compound  space group  system  functional  remark  result
NiAl3  Pnma  cementite-type structure, axes c < a < b, in tension along [010], other stresses relaxed  GGA-PBEsol  -  σ_true (tension, ε = 1%) 1.54 GPa; σ_true (tension, ε = 2.5%) 3.97 GPa; σ_true (tension, ε = 5%) 7.55 GPa; σ_true (tension, ε = 7.5%) 9.50 GPa; σ_true (tension, ε = 10%) 11.7 GPa
bulk BP (F-43m) in which Be substitutes for 6.25% of the B (N_Be = 2.7×10²¹ cm⁻³)  -  periodic neutral impurities, r2SCAN lattice of the undoped host  r²SCAN  not checked against measurements  Δ(E_V − E_F) due to SOC for the undoped host with rigid bands at the same hole concentration p 0.014 eV
TiN(111)/orthorhombic Hf0.5Zr0.5O2/TiN(111) stack  -  Zr atom (bonded to 1 H at 2.05 Å and 6 O at 2.13 to 2.40 Å; bonded to the added H; 2.5 Å into the orthorhombic Hf0.5Zr0.5O2 from the electrode's outer plane that the polarization points towards) at interstitial H (1.8 Å into the orthorhombic Hf0.5Zr0.5O2 from the electrode's outer plane that the polarization points towards) in a stack  r²SCAN ΔSCF  atoms' shifts narrowly missed their lab check; one small model of the interface; the stack's own moments are left out; a final state screened by an electron from the metal, up to 1 eV under the poorly screened one; the oxide's binding energies are probably too high  Zr 3d BE shift vs. ZrF4(g) (solid from E_F, gas from E_vac) -10.07 eV
the aqueous cleavage of the Si-O bond of Si(CH3)(OH)2-OH (a cluster model of a low-k organosilicate) by water (helped by H3PO4)  -  3 further explicit waters, etchant at 1 mol/L, associative path  ωB97M-V/SMD//B3LYP-D4  this method missed its lab check  gas-phase electronic contribution to the activation free energy at 25 °C 17.2 kJ mol⁻¹; continuum solvation term of the activation Gibbs energy ΔG‡ at 25 °C 0.4 kJ mol⁻¹; zero-point vibrational energy (ZPVE) contribution to the Gibbs energy of activation at 25 °C 7.6 kJ mol⁻¹; thermal enthalpy contribution to ΔG‡ at 25 °C -4.4 kJ mol⁻¹; entropy term (-TΔS) of the free energy barrier at 25 °C 62.5 kJ mol⁻¹